According to r2SCAN+SOC, CdCu8 (I4/mmm) has a density of electronic states g(E) within roughly 0.2 eV on either side of the Fermi level of 0.292 states/eV per atom.

At the optB88-vdW level, KVHFCl2 (Pmmm) shows a density of electronic states g(E) within roughly 0.2 eV on either side of the Fermi level of 0.464 states/eV per atom, a spin polarization P close to the Fermi level of 100 % and a largest single-site spin moment (m_max) of 1.860 Bohr magnetons.

According to PBEsol, CsIO3 (R3m) (-0.8% biaxial strain in the (0001) plane) (remark: doubtful: two programs disagree under PBEsol) has a hole effective mass (harmonic mean over directions) of 0.708 mₑ.

At the PBEsol level, Na4HgP2 (R-3m) (+0.75% axial strain in the [0001] direction) (remark: doubtful) shows a static relative permittivity of 9.9.

At the LDA (VWN) level, FePd (R-3m) shows a theoretical band gap E_g of 0.00 eV.

According to DD-r2SCANH, SrZrSeO6 (P312) has a theoretical band gap E_g of 5.09 eV.

At the r2SCAN+rVV10 level, CoCu3 (P4/nmm) (remark: doubtful) shows a largest single-site spin moment (m_max) of 1.791 Bohr magnetons.

At the rev-vdW-DF2 level, ordered SnS0.8Se1.2 (P3m1) shows a volume per atom of 25.0 Å³/atom.

At the HSE06+D3(BJ) level, C11H6ClO3P (P-1) (pressure: 1.5 GPa) shows a theoretical band gap E_g of 3.17 eV.

According to HSE06, SnGe11 (C222) (-1.5% isotropic strain within the (010) plane) has a theoretical min. direct gap of 0.516 eV.

According to vdW-DF2, SiF4 (silicon tetrafluoride) (I-43m) has a ν_H of 0.317.

At the r2SCAN level, Ru3Ni2Cu (P3m1) shows a formation energy of 0.16 eV/atom.

At the rev-vdW-DF2 level, Mg2Ta2O7 (C2/m) shows an electron band mass of 1.76 mₑ.

At the PBEsol level, TaPt2Pd (Pmmn) (-0.8% biaxial strain in the (001) plane) shows a density of electronic states g(E) within roughly 0.2 eV on either side of the Fermi level of 0.418 states/eV per atom, an energy relative to the unstrained structure of 3.002 meV atom⁻¹ and a mean in-plane stress σ_∥ (positive = tensile) of -3.949 GPa.

At the r2SCAN level, MoCo3Si2 (P4/mmm) shows a C13 of 199.7 GPa, a C33 of 395.3 GPa, a C44 of 147.0 GPa, a largest single-site spin moment (m_max) of 0.830 Bohr magnetons, a ν_H of 0.300 and a longitudinal sound velocity v_l (polycrystalline) of 7.097 km s⁻¹.

According to PET-MAD-S 1.6 (machine-learned potential), Pb2GeHgTe4 (Cmmm) has a B_0 of 40 GPa.